PBE predicts that GaNi9 [Amm2] has a calculated band gap E_g of 0.00 eV.

r2SCANh gives lithium indium double tungstate (LiInW2O8) [P2] a net spin moment of 0.00 μ_B/atom.

PBEsol gives Al12Mg12Na5 [I-43m] a ΔH_f of 0.00 eV atom⁻¹.

r2SCAN+rVV10 gives Bi2SnYb3Li4 [I4mm] a density ρ of 7.57 g/cm3, an energy relative to competing phases of 62 meV per atom, a cohesion energy of 2.87 eV atom⁻¹ and a density of states at the Fermi level of 0.29 per eV per atom.

r2SCAN predicts that CuScP2Se6 [P31c] has a calculated band gap E_g of 1.75 eV.

r2SCAN predicts that AlPd6Ca [P4/mmm] has an energy relative to competing phases of 76 meV per atom and a density of states at the Fermi level of 0.51 per eV per atom.

r2SCAN+U gives sodium manganese(III) oxide (NaMnO2) [P4/mmm] a net spin moment of 0.00 μ_B/atom.

r2SCAN predicts that Ba2SiP4 [I-42d] has a calculated band gap E_g of 1.15 eV.

r2SCAN+U predicts that FeOHF2 [I41/amd] has a net spin moment of 0.00 μ_B/atom.

HSE06 gives AuCuI4 [P42/mcm] a calculated band gap E_g of 0.20 eV.

PBE predicts that Ti2VRh3As3 [I-4m2] has a density ρ of 7.44 g/cm3, an energy relative to competing phases of 41 meV per atom, a cohesion energy of 5.38 eV atom⁻¹ and a density of states at the Fermi level of 0.24 per eV per atom.

r2SCAN+D4 predicts that VCl5 [C2/m] has a net spin moment of 0.00 μ_B/atom.

PBE gives Ag5TlSe3 [Cmcm] a volume of 23.2 Å³ per atom.

HSE06 predicts that AgRbF6 [R-3] has a calculated band gap E_g of 3.68 eV.

PBE gives ZnBeO2 [Pmc21] a volume of 9.4 Å³ per atom.

PBE predicts that Mo5B3 [I4/mcm] has a density ρ of 8.97 g/cm3, a cohesion energy of 6.65 eV atom⁻¹ and a density of states at the Fermi level of 0.52 per eV per atom.

r2SCAN predicts that CuNi7CoCa3 [Cm] has a calculated band gap E_g of 0.00 eV.

r2SCAN predicts that Nb3Ge2 [P4/mbm] has a net spin moment of 0.00 μ_B/atom.

r2SCAN+rVV10 predicts that ThBa3Se7 [Imm2] has a density ρ of 5.73 g/cm3, an energy relative to competing phases of -8 meV per atom and a cohesion energy of 4.82 eV atom⁻¹.

r2SCAN predicts that Li2Fe5S8 [C2] has a ΔH_f of -0.73 eV atom⁻¹.

r2SCAN gives samarium sesquioxide (Sm2O3) [P-3m1] a density ρ of 7.86 g/cm3 and an energy relative to competing phases of 17 meV per atom. When Sm2O3 (phase not stated) is measured, the density is 7.43 g/cm³ (288 K, pycnometry).

r2SCAN predicts that B2 ScMg [Pm-3m] has a volume of 23.3 Å³ per atom.

r2SCAN gives Zr2HfTe3S2 [R-3m] a volume of 26.6 Å³ per atom.

r2SCAN+U+rVV10 gives potassium tetrachlorochromate(II) (K2CrCl4) [Cmce] (remark: the magnetic order is undecided) a net spin moment of 0.57 μ_B/atom.